First-principles data

r2SCAN predicts that Ba2CaNbO6 (Fm-3m) has a volume of 15.4 Å3/atom.
r2SCAN+rVV10 predicts that Ba11Bi10 (I4/mmm) has a ρ_calc of 6.92 g/cm^3.
r2SCAN predicts that Cu3B2P2O9(HPO4)(OH)2 (Cc) has an electron density-of-states effective mass of 7.6 mₑ, an effective density of states for electrons at T = 300 K of 5.2e+20 per cm³, an E(next same-spin CB) − E(lowest CB) of 0.00 eV, an energy of the opposite-spin conduction band minimum above the CBM of 0.12 eV, an effective mass of holes of 36 mₑ and a valence-band density-of-states effective mass of 11 mₑ.
r2SCAN gives CaCoC (P2_1/c) an elastic constant C46 of -29.8 GPa.
r2SCAN+rVV10 predicts that KNbBr6 (F-43m) has an enthalpy of formation of -1.24 eV/atom.
r2SCAN gives SrCuMnSe3 (P2_1/m) a plasma frequency of 1.30 eV, a r.m.s. Fermi speed of 1.78 ×10⁵ m/s, a ρλ of 58.1 ×10⁻¹⁶ Ω m², a minimum plasma frequency of 1.01 eV, a maximum plasma energy ħω_p of 1.57 eV and a product of resistivity and electron mean free path along the most favourable axis of 48.1 ×10⁻¹⁶ Ω m².
r2SCAN with spin–orbit coupling predicts that Ba2Cu2ThSe5 (C2/m) has a valence-band spin splitting of 0.00 meV, a valence-band spin-splitting strength αv of 0.00 eV Å, a magnitude of the conduction-band spin splitting of 0.00 meV and a spin-splitting coefficient αCB of 0.00 eV Å.
r2SCAN+U predicts that Ca3Fe2Ga2O10 (Pc) has a spontaneous magnetization of 0.44 T.
r2SCAN+rVV10 predicts that C24H32N2NiO10 (P-1) has a N 2p electron count per atom (filled states) of 3.5, a band center ε_2p − E_VBM of occupied N states of -4.75 eV, a H 1s electron count per atom (filled states) of 0.6, a band center ε_1s − E_VBM of occupied H states of -6.06 eV, a Ni 3d electron count per atom (filled states) of 8.3 and a band center ε_3d − E_VBM of occupied Ni states of -1.20 eV.
r2SCAN+U+rVV10 gives K2Mn3I8 (C2/m) a magnitude of the Mn spin magnetic moment with spin-orbit coupling of 4.62 μB.
r2SCAN predicts that Ca3IrAg2 (Cmmm) has a Ca 3d PDOS at EF (states/eV/Ca atom) of 0.26, an Ir 5d PDOS at EF (states/eV/Ir atom) of 0.31 and an Ag 4d PDOS at EF (states/eV/Ag atom) of 0.020.
r2SCAN predicts that Pd2PtSn8 (P-1) has a plasma frequency of 3.79 eV, a r.m.s. Fermi speed of 5.42 ×10⁵ m/s, a ρλ of 20.2 ×10⁻¹⁶ Ω m², a minimum plasma frequency of 3.37 eV, a maximum plasma energy ħω_p of 4.10 eV and a product of resistivity and electron mean free path along the most favourable axis of 17.6 ×10⁻¹⁶ Ω m².